Simulation summary

When interstitial hydrogen near the interface between amorphous Al$_2$O$_3$ and the underlying amorphous InGa$_3$Zn$_2$O$_8$ (distance to interface 1 = 2.6 Å, in a-Al$_2$O$_3$, CN(O) = 1 at q = +1, CN(Al) = 1 at q = -1) is calculated with TASK (remark: one site in one model; the same calculation in HSE06 missed its lab check), the Hubbard U of the defect level, U_eff, with q = 0 as the middle charge state is -3.89 eV.

We ran PBEsol on r²SCAN+rVV10 geometries on a free-standing (110) film of 3 cation layers cut from cubic (Fm-3m) HfO2 (bare, held to its symmetry) (remark: not checked against measurements) and found that its energy of the parent bulk crystal relative to the bulk monoclinic (P21/c) phase is 203.4 meV per cation.

When O2 adsorbed on α-cristobalite SiO2(101) with 4.9 Si-CH3 per nm² (coverage 0.61 per nm², reacted: CH3O2 (with CH3 from the surface, on Si)) is calculated with RPBE-D3//r²SCAN+rVV10 (remark: not checked against measurements; other products may be lower), the reactive adsorption energy E$_{ads}$ vs. gas-phase adsorbate (more negative = stronger binding) is -1.36 eV.

When an In atom (bonded to 6 O; 2.87 Å from the defect) at interstitial H (charge -1; as H on metal; nearest metals Ga at 1.7 Å, In at 1.7 Å, Ga at 2.6 Å, In at 2.9 Å and In at 3.4 Å) in amorphous indium gallium oxide with an atomic In:Ga ratio of 3:1 is calculated with DFT-r2SCAN (remark: such values missed their lab check, which had only other elements; a learned potential made the glass; usually not the lowest form at this charge; includes a lasting rearrangement of the glass; the sign means little, as η is near 1), the ¹¹⁵In quadrupole coupling C_Q (eQV_zz/h) is 131 MHz and the quadrupolar asymmetry parameter η$_Q$ is 0.96.

We ran r²SCAN+rVV10 on La/Ge co-doped Hf$_{0.5}$Zr$_{0.5}$O$_2$ (12.5/6.25 cat.%, antipolar o-phase, Pbca) with 3.12% of its O sites vacant for charge balance (fully relaxed, single Hf$_{13}$Zr$_{13}$La$_4$Ge$_2$O$_{62}$ SQS) (remark: not checked against measurements) and found that its relative energy (polar Pca2_1 phase = 0) is 2.4 meV per formula unit.

We ran DFT-r2SCAN on a Ga atom (bonded to 4 O; 3.53 Å from the defect) at interstitial H (charge +1; as a hydroxyl; nearest metals Zn at 2.5 Å, In at 2.7 Å, Zn at 2.7 Å, In at 2.8 Å and Zn at 2.8 Å) in amorphous In-Ga-Zn-O (In:Ga:Zn = 3:1:1) (remark: such values missed their lab check; a learned potential made the glass) and found that its gallium-71 quadrupolar coupling C_Q is 16.3 MHz and its quadrupolar asymmetry parameter η$_Q$ is 0.55.

When La in place of Mo in the Mo(110)/SiO$_2$ (amorphous)/Mo(110) heterostructure with a surplus of 1.8 O per nm² (d = 1.6 Å from the electrode's outermost plane, interface 1, 6 Mo + 2 O coordination, 8.9×10¹³ cm^-2) is calculated with DFT-PBEsol (remark: one site in one model; the defect moves or rebonds away from this site; includes a wider rearrangement of the stack; not checked against measurements), the formation energy at the electrode's Fermi level (against double hcp La and bcc Mo) is -1.87 eV.

When an isolated pair of neutral Mn and Ni atoms (lowest electronic state found) is calculated with scalar-relativistic r²SCAN, the E(next) − E(lowest) for the electron configurations found at R = 1 Å is 0.04 eV, the E(next) − E(lowest) for the electron configurations found at R = 1.1 Å is 0.09 eV, the E(next) − E(lowest) for the electron configurations found at R = 1.2 Å is 0.28 eV, the E(next) − E(lowest) for the electron configurations found at R = 1.3 Å is 0.19 eV, the E(next) − E(lowest) for the electron configurations found at R = 1.4 Å is 0.64 eV and the E(next) − E(lowest) for the electron configurations found at R = 1.8 Å is 0.92 eV.

We ran DFT-r2SCAN on an interstitial carbon atom paired with a substitutional fluorine atom on the copper site in copper (Cu) in Fm$\bar{3}$m, no. 225 (108-site supercell, pair distance 3.44 Å, no shared host neighbors, C coordinated to 6 Cu) (remark: not checked against measurements) and found that its E$_b$ (positive if bound) is 0.240 eV.

When CH$_2$CN* → CH$_2$* + CN* on Si-terminated NiSi$_2$(111) is calculated with harmonic transition-state theory on optB88-vdW//rev-vdW-DF2 (remark: the same calculation in rev-vdW-DF2 missed its lab check on barriers), the log10 of the rate constant of the forward reaction in s⁻¹ at 200 °C is -4.6, the log10 of the rate constant of the forward reaction in s⁻¹ at 300 °C is -1.6, the log10 of the rate constant of the forward reaction in s⁻¹ at 400 °C is 0.5 and the log10(k$_{rev}$/s⁻¹) at 300 °C, per site at unit coverages is 2.4.

We ran PBE0-D3(BJ)//ωB97X-D3(BJ) on the gas-phase dissociative electron attachment e⁻ + Hf(MeCp)Me(OMe) → HfMe(OMe)⁻ + MeCp (remark: not checked against measurements) and found that its thermodynamic energy threshold E$_{thr}$ at 0 K is 4.07 eV.

When the point defect Fe$_\text{Ga}$ in gallium(III) nitride (GaN) (charge 0, spin 5/2, about C3v symmetry, nucleus: Ga with 4 N at 1.95 Å, 3.18 Å from the atom with the most spin, mean of 3 alike) is calculated with PBEsol on HSE06 geometries, the e²qQ/h for ⁶⁹Ga is 2.53 MHz and the net unpaired spin inside the atomic Voronoi polyhedron is 0.013 electrons.

When Ti on Si's site next to a vacancy of Si in 4H-SiC in P63mc (4H polytype, charge -2, spin 1, on the hexagonal site of Si and the quasi-cubic site of Si, about Cs symmetry) is calculated with PBEsol on HSE06 geometries (remark: such values missed their lab check; not corrected for spin contamination; values under 150 MHz may be the supercell's), the electron spin dipole-dipole part of the fine-structure parameter D is 1770 MHz and the magnitude of the transverse zero-field splitting from dipolar spin-spin coupling alone is 32 MHz.

When dissociation of adsorbed HCHO into CH$_2$* and O* on Al-terminated Al$_3$Ta(110) is calculated with r²SCAN+rVV10//rev-vdW-DF2 (remark: the same calculation in rev-vdW-DF2 missed its lab check), the forward barrier E$_a$,fwd, referenced to the adsorbed reactant is 0.29 eV and the apparent activation energy relative to the gas-phase reactant is -1.45 eV.

When the TaN(10$\bar{1}$1) surface reaction COOH* → CO$_2$* + H* (ε phase, N-terminated slab) is calculated with optB88-vdW//rev-vdW-DF2 (remark: not checked against measurements), the reaction energy with each species adsorbed separately is -1.18 eV.

We ran r²SCAN+rVV10 on the reaction Si-N + H2 → Si-H + H-N of one molecule with one Si-N bond in Si$_{40}$O$_{40}$N$_{18}$C$_{10}$H$_{14}$ model of amorphous SiOCN with 11 at.% hydrogen (for cleavage of one 1.73 Å bond selected for low transition-state energy, the Si under attack bound to 2 O, 1 N and 1 C, the leaving N to 3 Si at 107° and 135° from the bond) (remark: the glass is a bond-switching model) and found that its zero-point energy correction to the pre-reaction complex energy (relative to the free gas and the empty glass) is 0.04 eV.

We ran harmonic transition-state theory on optB88-vdW//rev-vdW-DF2 on the reaction CH3C(CH)(CH3)NH2* + O* → CH3C(C)(CH3)NH2* + OH* on Ru(0001) (remark: the same calculation in rev-vdW-DF2 missed its lab check on barriers) and found that its log10 of the forward rate constant in s⁻¹ at 200 °C, per site at unit coverages is -1.2, its log10 of the forward rate constant in s⁻¹ at 300 °C, per site at unit coverages is 1.4, its log10 of the forward rate constant in s⁻¹ at 400 °C, per site at unit coverages is 3.1 and its log10(k$_{rev}$/s⁻¹) at 300 °C, per site at unit coverages is 2.8.

When the reaction of the silicon oxynitride model cluster SiF$_3$-OSi(NH$_2$)$_3$ with HF in water to break the Si–O bond (3 additional explicit H₂O, etchant at 1 mol L⁻¹, associative reaction path) is calculated with ωB97M-V/SMD//B3LYP-D4 (remark: this method missed its lab check), the ΔG‡ at 25 °C (maximum rise in G from the reactants or any prior on- or off-path minimum) is 33.6 kJ/mol and the log10 k (Eyring, per bond, k in s⁻¹, 25 °C, 1 M etchant) is 6.9.

When the gas-phase dissociation Mo(C4H6)(CO)2⁻ → Mo(CO)2⁻ + 1,3-C4H6 (ligand: butadiene) is calculated with ωB97M-V//ωB97X-D3(BJ) (remark: not checked against measurements), the fragmentation energy at 0 K is 3.21 eV.

We ran RPBE//rev-vdW-DF2 on the reaction RhH(CO)4(g) + 2 O2(g) → Rh(s) + 4 CO2(g) + 1/2 H2(g) (remark: this method missed its lab check, putting depositions too far uphill) and found that its electronic contribution to the reaction energy is -10.04 eV, its Gibbs reaction energy at 200 °C, all gases at 1 bar each is -10.38 eV, its Gibbs reaction energy at 300 °C, all gases at 1 bar each is -10.47 eV and its Gibbs reaction energy at 400 °C, all gases at 1 bar each is -10.56 eV.

We ran DFT-PBEsol on the band of the rock of CH3 bonded to N (mixed with the antisymmetric deformation of CH3 bonded to N; the highest in wavenumber of 4 such; one mode per cell) at the reacting site after the step N-H* + SiMe2(NMe2)2 → N-SiMe2(NMe2)* + HNMe2 on β-Si$_3$N$_4$(0001) with 6.0 NH$_2$/nm² and 6.0 NH/nm² (simulation cell of 1.5 nm²) (remark: not checked against measurements; the product may have lower forms) and found that its infrared intensity per cell for polarization perpendicular to the surface is 12 km/mol.

We ran r²SCAN+rVV10 on SiF$_4$ on Si(100)-(2×1) with each dimer atom capped by a single F (molecular adsorbate, areal density 0.85 nm⁻²) and found that its Q$_{Bader}$(adsorbate), net is -0.01 e and its adsorption-induced vacuum level shift is -0.01 eV.

We ran r²SCAN ΔSCF on r²SCAN+rVV10 geometries on an O atom (bonded to H and C, and to Zn of the surface; accepting an H bond from O, donating an H bond to O) of intact adsorbed EtOH on hydroxylated wz-ZnO(0001) (5.6 μ-OH nm⁻²) (areal coverage of 0.92 per square nanometer) (remark: the slab has an unscreened polarization field; at best metastable, as a reacted form is lower; a bond of the surface opens) and found that its O 1s core-level shift from the substrate line (final-state part only) is 1.26 eV.

We ran r²SCAN-D4//ωB97X-D3(BJ) on the gas-phase dissociation EtNH2 → C2H5 + NH2 (parent molecule: ethylamine) (remark: not checked against measurements) and found that its 0 K bond dissociation energy is 3.23 eV.